Crystal & Symmetry & System & Theory & Remark & Result \\
\hline
monoclinic HfO2 & - & interstitial Cu atom next to Y incorporated on the Hf sublattice (Cu_{i}–Y_{Hf}), charge -2 & r2SCAN & such values missed their lab check & initial-state O 1s BE shift vs. pristine bulk (one atom, 3.5 Å from defect center) -0.68 eV; initial-state O 1s BE shift vs. pristine bulk (one atom, 3.6 Å from defect center) -0.50 eV; initial-state O 1s BE shift vs. pristine bulk (one atom, 3.7 Å from defect center) -0.36 eV; initial-state O 1s BE shift vs. pristine bulk (one atom, 4.2 Å from defect center) -0.26 eV; initial-state O 1s BE shift vs. pristine bulk (one atom, 4.6 Å from defect center) -0.61 eV \\
wurtzite ZnO & - & vacancy on the Zn sublattice next to Ag incorporated on the Zn sublattice (V_{Zn}–Ag_{Zn}), charge -1 & r2SCAN & such values missed their lab check & initial-state O 1s BE shift vs. pristine bulk (one atom, 1.8 Å from defect center) -0.28 eV; initial-state O 1s core-level binding-energy shift relative to the perfect crystal, averaged over 2 atoms 2.3 Å from the defect center -1.05 eV; initial-state O 1s BE shift vs. pristine bulk (one atom, 2.5 Å from defect center) 0.15 eV; initial-state O 1s core-level binding-energy shift relative to the perfect crystal (single atom 3.3 Å from the defect center, lower value of the 2 inequivalent sites at that distance) -1.51 eV; initial-state O 1s core-level binding energy shift relative to the pristine crystal, averaged over 2 atoms at 3.3 Å from the defect center (higher value of 2 inequivalent site types at that distance) -0.21 eV; initial-state O 1s BE shift vs. pristine bulk (one atom, 5.8 Å from defect center) -0.49 eV \\
cubic Y2O3 & Ia-3, no. 206 & vacancy on the Y sublattice next to N incorporated on the O sublattice (V_{Y}–N_{O}), charge +2, on the Y site with 6 O at 2.25 to 2.33 Å & r2SCAN & such values missed their lab check & initial-state O 1s BE shift vs. pristine bulk (one atom, 3.8 Å from defect center) 0.60 eV; initial-state O 1s BE shift vs. pristine bulk (one atom, 4.1 Å from defect center) 0.60 eV; initial-state O 1s BE shift vs. pristine bulk (one atom, 5.3 Å from defect center) 0.72 eV \\
monoclinic ZrO2 & - & Cl incorporated on the O sublattice (Cl_{O}), charge +3, on the O site with 3 Zr at 2.05 to 2.16 Å & r2SCAN & such values missed their lab check; metastable, as the same atoms form a lower defect & initial-state O 1s BE shift vs. pristine bulk (one atom, 2.1 Å from defect center) 2.58 eV; initial-state O 1s BE shift vs. pristine bulk (one atom, 2.3 Å from defect center) 1.44 eV; initial-state O 1s core-level binding-energy shift relative to the perfect crystal, averaged over 2 atoms 2.7 Å from the defect center 0.83 eV; initial-state O 1s BE shift vs. pristine bulk (one atom, 2.8 Å from defect center) 0.55 eV; initial-state O 1s core-level binding-energy shift relative to the perfect crystal (single atom 2.9 Å from the defect center, lower value of the 2 inequivalent sites at that distance) 0.55 eV; initial-state O 1s core-level binding energy shift relative to the pristine crystal for an atom 2.9 Å from the defect center (higher value of 2 inequivalent site types at that distance) 0.65 eV \\
beta-Ga2O3 & C2/m & Co on Ga's site, charge 0, on the Ga site with 6 O at 1.94 to 2.07 Å & r2SCAN & such values missed their lab check; the ground state's spin is unsure & initial-state ΔBE(O 1s) w.r.t. perfect crystal (one atom at r = 1.9 Å from defect center, 3rd highest value of 3 site types at this r) 0.02 eV; ΔE_B(O 1s) relative to the perfect crystal (initial state, mean of 2 atoms 1.9 Å from the defect centre, 2nd highest value among 3 kinds of site there) 0.13 eV; initial-state O 1s BE shift vs. pristine bulk (one atom at 1.9 Å from the defect center, highest-valued of 3 distinct environments there) 0.25 eV; initial-state O 1s core-level binding-energy shift relative to the perfect crystal, averaged over 2 atoms 2.0 Å from the defect center 0.24 eV; initial-state O 1s BE shift vs. pristine bulk (one atom, 3.5 Å from defect center) -0.06 eV \\
tetragonal SrTiO3 & I4/mcm, no. 140 & F incorporated on the O sublattice next to Al incorporated on the Ti sublattice (F_{O}–Al_{Ti}), charge 0, on the O site with 2 Ti at 1.96 Å and 4 Sr at 2.76 Å & r2SCAN & such values missed their lab check & initial-state O 1s core-level binding-energy shift relative to the perfect crystal, averaged over 4 atoms 2.1 Å from the defect center -0.17 eV; initial-state O 1s BE shift vs. pristine bulk (one atom, 2.8 Å from defect center) -0.13 eV; initial-state O 1s core-level binding-energy shift relative to the perfect crystal, averaged over 3 atoms 3.5 Å from the defect center -0.01 eV; initial-state O 1s BE shift vs. pristine bulk (one atom, 3.6 Å from defect center) 0.04 eV; initial-state O 1s BE shift vs. pristine bulk (one atom, 4.8 Å from defect center) 0.13 eV; initial-state O 1s BE shift vs. pristine bulk (one atom, 5.0 Å from defect center) 0.42 eV \\
ordered Hf0.5Zr0.5O2 & Pc, no. 7 & Y incorporated on the Hf sublattice next to N incorporated on the O sublattice (Y_{Hf}–N_{O}), polar orthorhombic phase, Hf and Zr in alternate (001) planes, charge +2, on the O site with 2 Zr at 2.04 to 2.16 Å and 1 Hf at 2.13 Å & r2SCAN & such values missed their lab check & initial-state O 1s core-level binding energy shift relative to the pristine crystal for an atom 3.8 Å from the defect center (higher value of 2 inequivalent site types at that distance) 0.51 eV; initial-state O 1s BE shift vs. pristine bulk (one atom, 4.0 Å from defect center) 0.21 eV; initial-state O 1s BE shift vs. pristine bulk (one atom, 4.4 Å from defect center) 0.55 eV; initial-state O 1s BE shift vs. pristine bulk (one atom, 4.6 Å from defect center) 0.57 eV \\
α-quartz SiO2 & P3221 & C on O's site next to interstitial K, charge -1 & r2SCAN & such values missed their lab check & initial-state O 1s BE shift vs. pristine bulk (one atom, 4.2 Å from defect center) -0.03 eV; initial-state O 1s BE shift vs. pristine bulk (one atom, 4.7 Å from defect center) -1.64 eV; initial-state O 1s BE shift vs. pristine bulk (one atom, 4.8 Å from defect center) -1.27 eV; initial-state O 1s BE shift vs. pristine bulk (one atom, 5.7 Å from defect center) -1.93 eV \\
hexagonal La2O3 & - & vacancy on the O sublattice next to Y incorporated on the La sublattice (V_{O}–Y_{La}), charge 0, on the O site with 6 La at 2.73 Å & r2SCAN & such values missed their lab check & initial-state O 1s core-level binding-energy shift relative to the perfect crystal, averaged over 2 atoms 2.3 Å from the defect center 0.01 eV; initial-state O 1s core-level binding-energy shift relative to the perfect crystal, averaged over 2 atoms 3.1 Å from the defect center -0.02 eV; initial-state O 1s BE shift vs. pristine bulk (one atom, 3.2 Å from defect center) -0.05 eV; initial-state O 1s BE shift vs. pristine bulk (one atom, 3.3 Å from defect center) 0.00 eV; initial-state O 1s BE shift vs. pristine bulk (one atom, 3.6 Å from defect center) 0.02 eV; initial-state O 1s BE shift vs. pristine bulk (one atom, 3.7 Å from defect center) 0.00 eV \\
rhombohedral perovskite LaAlO3 & - & interstitial H atom next to Sr incorporated on the La sublattice (H_{i}–Sr_{La}), charge 0 & r2SCAN & such values missed their lab check & initial-state O 1s BE shift vs. pristine bulk (one atom, 1.8 Å from defect center) 1.78 eV; initial-state O 1s BE shift vs. pristine bulk (one atom, 1.9 Å from defect center) 0.14 eV; initial-state O 1s BE shift vs. pristine bulk (one atom, 2.3 Å from defect center) -0.10 eV; initial-state O 1s BE shift vs. pristine bulk (one atom, 2.6 Å from defect center) -0.02 eV; initial-state O 1s BE shift vs. pristine bulk (one atom, 2.9 Å from defect center) -0.18 eV; initial-state O 1s BE shift vs. pristine bulk (one atom, 3.1 Å from defect center) -0.12 eV \\
ZrSiO4 & I4_1/amd, no. 141 & interstitial H atom next to a vacancy on the Si sublattice (H_{i}–V_{Si}), charge -3 & r2SCAN & such values missed their lab check & initial-state O 1s BE shift vs. pristine bulk (one atom, 1.3 Å from defect center) -1.13 eV; initial-state O 1s BE shift vs. pristine bulk (one atom, 1.8 Å from defect center) -2.31 eV; initial-state O 1s BE shift vs. pristine bulk (one atom, 1.9 Å from defect center) -2.32 eV; initial-state O 1s BE shift vs. pristine bulk (one atom, 2.0 Å from defect center) -2.26 eV; initial-state O 1s BE shift vs. pristine bulk (one atom, 3.2 Å from defect center) -0.68 eV; initial-state ΔE_B(O 1s) w.r.t. perfect crystal (avg. of 3 atoms at r = 3.3 Å from defect center, lower-valued of 2 site types at this r) -0.83 eV \\
α-Al2O3 & R-3c & Cl on O's site next to F on O's site, charge -2 & r2SCAN & such values missed their lab check & initial-state O 1s BE shift vs. pristine bulk (one atom, 2.1 Å from defect center) -1.10 eV; initial-state O 1s core-level binding-energy shift relative to the perfect crystal (single atom 2.7 Å from the defect center, lower value of the 2 inequivalent sites at that distance) -1.96 eV; initial-state O 1s core-level binding energy shift relative to the pristine crystal for an atom 2.7 Å from the defect center (higher value of 2 inequivalent site types at that distance) -0.59 eV; initial-state ΔBE(O 1s) w.r.t. perfect crystal (one atom at r = 2.9 Å from defect center, 3rd highest value of 3 site types at this r) -1.64 eV; initial-state ΔE_B(O 1s) w.r.t. perfect crystal (one atom at r = 2.9 Å from defect center, 2nd highest value of 3 site types at this r) -1.52 eV; initial-state O 1s BE shift vs. pristine bulk (one atom at 2.9 Å from the defect center, highest-valued of 3 distinct environments there) -0.54 eV \\
bixbyite In2O3 & Ia-3 & C on O's site next to Ti on In's site, charge +1, on the In site with 6 O at 2.13 to 2.23 Å & r2SCAN & such values missed their lab check & initial-state O 1s BE shift vs. pristine bulk (one atom, 1.5 Å from defect center) 1.60 eV; initial-state O 1s BE shift vs. pristine bulk (one atom, 2.3 Å from defect center) 0.77 eV; initial-state O 1s BE shift vs. pristine bulk (one atom, 2.4 Å from defect center) 0.46 eV; initial-state O 1s BE shift vs. pristine bulk (one atom, 2.5 Å from defect center) 0.44 eV; initial-state O 1s BE shift vs. pristine bulk (one atom, 2.9 Å from defect center) 0.59 eV; initial-state O 1s BE shift vs. pristine bulk (one atom, 3.7 Å from defect center) 0.43 eV \\
cubic Sc2O3 & Ia-3, no. 206 & F incorporated on the O sublattice next to F incorporated on the O sublattice (F_{O}–F_{O}), charge 0 & r2SCAN & such values missed their lab check & initial-state O 1s BE shift vs. pristine bulk (one atom, 4.1 Å from defect center) 0.02 eV; initial-state O 1s BE shift vs. pristine bulk (one atom, 4.5 Å from defect center) 0.19 eV \\
HfSiO4 & I4_1/amd, no. 141 & vacancy on the O sublattice next to La incorporated on the Hf sublattice (V_{O}–La_{Hf}), charge +1 & r2SCAN & such values missed their lab check & oxygen 1s initial-state chemical shift in binding energy, referenced to the perfect host and averaged over the 2 atoms in the highest-valued of 3 distinct sets located 3.3 Å from the centre of the defect 0.22 eV; initial-state O 1s BE shift vs. pristine bulk (one atom, 3.5 Å from defect center) 0.82 eV; initial-state O 1s BE shift vs. pristine bulk (one atom, 4.9 Å from defect center) 0.58 eV; initial-state O 1s BE shift vs. pristine bulk (one atom, 5.1 Å from defect center) 1.43 eV \\
rock-salt MgO & - & Pt incorporated on the Mg sublattice (Pt_{Mg}), charge -2 & r2SCAN & such values missed their lab check & initial-state O 1s core-level binding-energy shift relative to the perfect crystal, averaged over 2 atoms 2.0 Å from the defect center -1.02 eV; initial-state O 1s core-level binding-energy shift relative to the perfect crystal, averaged over 2 atoms 2.6 Å from the defect center -1.65 eV; initial-state O 1s core-level binding-energy shift relative to the perfect crystal, averaged over 2 atoms 3.0 Å from the defect center -1.48 eV; initial-state O 1s core-level binding-energy shift relative to the perfect crystal, averaged over 2 atoms 3.1 Å from the defect center -0.84 eV \\